RPA on RPBE's orbitals, for r²SCAN's lowest face run on HfNiAu (I4mm) finished: γ_RPA = 1.92 J m⁻²
RPA on RPBE's orbitals, for r²SCAN+rVV10's lowest face run on Na3LaO3 (Pm-3m) finished: γ_RPA = 0.53 J m⁻²
RPA on RPBE's orbitals, for r²SCAN's lowest face run on half-Heusler HfCoBi finished: γ_RPA = 1.68 J m⁻²
RPA on RPBE's orbitals, for r²SCAN+rVV10's lowest face run on anti-Ruddlesden-Popper Ca4Sb2O finished: γ_RPA = 0.54 J m⁻²
RPA on RPBE's orbitals, for r²SCAN's lowest face run on MgZnS2 (P-4m2) finished: γ_RPA = 0.65 J m⁻²
RPA on RPBE's orbitals, for r²SCAN+rVV10's lowest face run on MgCdO2 (R-3m) finished: γ_RPA = 0.86 J m⁻²
RPA on RPBE's orbitals, for r²SCAN+rVV10's lowest face run on Sc3SnB (Pm-3m) finished: γ_RPA = 1.57 J m⁻²
RPA on RPBE's orbitals, for r²SCAN+rVV10's lowest face run on rock-salt lanthanum monophosphide (Fm-3m) finished: γ_RPA = 0.81 J m⁻²
RPA on RPBE's orbitals, for r²SCAN's lowest face run on Sc3GaO (Pm-3m) finished: γ_RPA = 1.33 J m⁻²
RPA on RPBE's orbitals, for r²SCAN+rVV10's lowest face run on NbS (P-6m2) finished: γ_RPA = 1.32 J m⁻²
RPA on RPBE's orbitals, for r²SCAN's lowest face run on rock-salt ScP (Fm-3m) finished: γ_RPA = 1.01 J m⁻²
RPA on RPBE's orbitals, for r²SCAN's lowest face run on TiCdAl2 (P4/mmm) finished: γ_RPA = 1.34 J m⁻²
RPA on RPBE's orbitals, for r²SCAN's lowest face run on C14 HfAl2 (P63/mmc) finished: γ_RPA = 1.73 J m⁻²
RPA on RPBE's orbitals, for r²SCAN+rVV10's lowest face run on Ti3TaAl2C2 (P3m1) finished: γ_RPA = 2.27 J m⁻²
RPA on RPBE's orbitals, for r²SCAN's lowest face run on LaNi2Ga3 (P6/mmm) finished: γ_RPA = 1.36 J m⁻²
RPA on RPBE's orbitals, for r²SCAN's lowest face run on Ru3AuAl4 (Pmmm) finished: γ_RPA = 2.22 J m⁻²
RPA on RPBE's orbitals, for r²SCAN's lowest face run on ThCu2Ge2 (I4/mmm) finished: γ_RPA = 1.12 J m⁻²
RPA on RPBE's orbitals, for r²SCAN's lowest face run on ZrGa (Cmcm) finished: γ_RPA = 1.75 J m⁻²
RPA on RPBE's orbitals, for r²SCAN+rVV10's lowest face run on Zr2Nb2Pt (I4/mmm) finished: γ_RPA = 2.11 J m⁻²
RPA on RPBE's orbitals, for r²SCAN's lowest face run on Ca3GaGe3 (Imm2) finished: γ_RPA = 0.65 J m⁻²
RPA on RPBE's orbitals, for r²SCAN's lowest face run on ScRuAl (P-6m2) finished: γ_RPA = 1.40 J m⁻²
RPA on RPBE's orbitals, for r²SCAN+rVV10's lowest face run on delafossite copper(I) gallium oxide (R-3m) finished: γ_RPA = 0.91 J m⁻²
RPA on RPBE's orbitals, for r²SCAN+rVV10's lowest face run on Ruddlesden-Popper dibarium stannate finished: γ_RPA = 0.62 J m⁻²
RPA on RPBE's orbitals, for r²SCAN's lowest face run on Ru3Al2Ge (Cmmm) finished: γ_RPA = 2.32 J m⁻²